First-principles data

[r2SCAN] CuCaO2 (space group Cmmm), pressure: 4 GPa: mean density of states in a window of roughly ±0.2 eV centred on EF = 0.269 states/eV per atom
[HSE06] Mg4Au3 (space group I4/mmm), (110) biaxial strain, ε∥ = +3.6%, ε⊥ = 0: mean density of states in a window of roughly ±0.2 eV centred on EF = 0.283 states/eV per atom, strain energy = 22.73 meV per atom, ⟨σ∥⟩ (tension positive) = 4.782 GPa
[PBEsol+SOC] WGaF6 (space group F-43m): mean density of states in a window of roughly ±0.2 eV centred on EF = 1.285 states/eV per atom
[WC] Y2Ru3Cu (space group R-3m), +2.4% biaxial strain in the (0001) plane: mean density of states in a window of roughly ±0.2 eV centred on EF = 1.166 states/eV per atom
[MS1] RbSiTe2 (space group I4/mcm): mean density of states in a window of roughly ±0.2 eV centred on EF = 0.287 states/eV per atom
[PBEsol] RhV3Hf2 (space group R-3m), biaxially strained by -1% in the (0001) plane: mean density of states in a window of roughly ±0.2 eV centred on EF = 0.735 states/eV per atom, strain energy = 2.365 meV per atom, ⟨σ∥⟩ (tension positive) = -2.368 GPa
[MS0] Ni6CrSi (space group P4/mmm): mean density of states in a window of roughly ±0.2 eV centred on EF = 0.864 states/eV per atom, spin polarization near the Fermi level = 1.80 %, maximum local spin moment = 2.373 Bohr magnetons
[WC] V5Ti (space group Cmmm): mean density of states in a window of roughly ±0.2 eV centred on EF = 1.739 states/eV per atom
[LDA] Cu3WTi4 (space group P4/mmm), biaxially strained by -4.5% in the (100) plane: mean density of states in a window of roughly ±0.2 eV centred on EF = 1.417 states/eV per atom, maximum local spin moment = 0.000 Bohr magnetons
[LDA] NbVCN (space group C2/m): mean density of states in a window of roughly ±0.2 eV centred on EF = 0.394 states/eV per atom
[LDA] IrFe3 (space group P4/mmm), biaxially strained by +1.2% in the (001) plane: mean density of states in a window of roughly ±0.2 eV centred on EF = 0.940 states/eV per atom, avg. Fermi velocity vF = 2.962 10⁵ m/s, spin polarization near the Fermi level = -3.67 %, maximum local spin moment = 2.576 Bohr magnetons
[LDA] Cu3Au4Mn2 (space group C2/m): mean density of states in a window of roughly ±0.2 eV centred on EF = 0.368 states/eV per atom, spin polarization near the Fermi level = -14.52 %, maximum local spin moment = 3.689 Bohr magnetons
[PBEsol] TaGeW2Si2 (space group Amm2), at 10 GPa: mean density of states in a window of roughly ±0.2 eV centred on EF = 0.560 states/eV per atom
[r2SCAN+rVV10] Re2TaSe4Te2 (space group P3m1): mean density of states in a window of roughly ±0.2 eV centred on EF = 0.793 states/eV per atom
[vdW-DF2] TiTaS2Te2 (space group P3m1), on the lattice of ZrTaS2Te2: mean density of states in a window of roughly ±0.2 eV centred on EF = 0.948 states/eV per atom
[SCAN] In4Rh3 (space group R-3m): mean density of states in a window of roughly ±0.2 eV centred on EF = 0.480 states/eV per atom
[PBEsol] MoTi3Ge2 (space group P-3m1): mean density of states in a window of roughly ±0.2 eV centred on EF = 0.729 states/eV per atom
[r2SCAN] Nb2CaKO6 (space group Cmmm), +4.5% [010]/[001] shear strain: mean density of states in a window of roughly ±0.2 eV centred on EF = 0.183 states/eV per atom, strain energy = 6.507 meV per atom, shear stress component = 3.634 GPa
[TM] Cr2MnGeSe6 (space group R3): mean density of states in a window of roughly ±0.2 eV centred on EF = 0.348 states/eV per atom, spin polarization near the Fermi level = 61.90 %, maximum local spin moment = 3.708 Bohr magnetons
[HSE06] TiLaP2 (space group R-3m): mean density of states in a window of roughly ±0.2 eV centred on EF = 0.394 states/eV per atom, avg. Fermi velocity vF = 6.066 10⁵ m/s
[r2SCAN] Ga2AgTa (space group P4/mmm): mean density of states in a window of roughly ±0.2 eV centred on EF = 0.252 states/eV per atom, avg. Fermi velocity vF = 7.021 10⁵ m/s, G_VRH = 56.79 GPa, Young's modulus E in the Hill approximation = 150.7 GPa, C11 = 204.6 GPa, C12 = 123.0 GPa
[PBEsol] Mg3LaZr2 (space group P4/mmm): mean density of states in a window of roughly ±0.2 eV centred on EF = 1.115 states/eV per atom
[r2SCAN+SOC] Al3AuIn3Ge2 (space group P-62m), biaxially strained by -1.2% in the (10-10) plane (remark: doubtful): mean density of states in a window of roughly ±0.2 eV centred on EF = 0.318 states/eV per atom
[PBEsol] ScFe2Ga4 (space group I4/mmm), at 6 GPa: mean density of states in a window of roughly ±0.2 eV centred on EF = 0.598 states/eV per atom, spin polarization near the Fermi level = -4.74 %, maximum local spin moment = 1.644 Bohr magnetons, E_MAE (easy axis > 0) = -0.095 meV per atom, magnetocrystalline anisotropy constant K (K > 0 for an easy axis) = -1.125 MJ/m³, orbital moment m_orb of the most strongly magnetic element = 0.038 Bohr magnetons